Computed values

r2SCAN+rVV10 predicts that La3NbSb5 in P63/mcm has a Nb NQCC (absolute value) of 65.6 MHz and a highest Nb NQR frequency of 10.9 MHz.
r2SCAN gives LaAu6Al in P4/mmm an interband ε2 at 0.5 eV of 104, an interband ε2 at 0.75 eV of 58, an interband ε2 at 1 eV of 41, an interband ε2 at 1.25 eV of 23, an interband ε2 at 1.5 eV of 16 and an interband ε2 at 2 eV of 12.
r2SCAN gives GaS2H in Pna2_1 a ΔE_hull of 8 meV/atom, a cohesive energy Ec of 3.33 eV atom⁻¹ and a density of 2.86 g cm⁻³.
r2SCAN+U predicts that VSrO3 in P-1 has an elastic tensor component C44 of 28.0 GPa, an elastic tensor component C55 of 34.1 GPa, an elastic tensor component C66 of 43.9 GPa, an elastic tensor component C14 of -1.4 GPa, an elastic tensor component C15 of -8.7 GPa and an elastic tensor component C16 of 13.7 GPa.
r2SCAN predicts that Zn13Cu3 in Amm2 has a ħω_p of 8.16 eV, an RMS Fermi velocity of 13.5 ×10⁵ m/s, a ρ·λ of 10.3 ×10⁻¹⁶ Ω m², a lowest Drude plasma frequency of 8.00 eV, a largest principal plasma frequency of 8.30 eV and a figure of merit ρλ along the optimal transport axis of 10.0 ×10⁻¹⁶ Ω m².
r2SCAN gives NbWMo2 in P4/mmm a R at λ = 450 nm of 58 %, a R at λ = 550 nm of 55 %, a R at λ = 633 nm of 59 % and a R at λ = 650 nm of 60 %.
r2SCAN predicts that Mn3Ti2Ge in P6_3/mmc has an interband ε2 at 3 eV of 18 and an interband ε2 at 5 eV of 9.4.
r2SCAN predicts that MgTa3S6 in P6322 has an average Mg Bader charge of 1.71 e, an average Ta Bader charge of 1.71 e and an average S Bader charge of -1.14 e.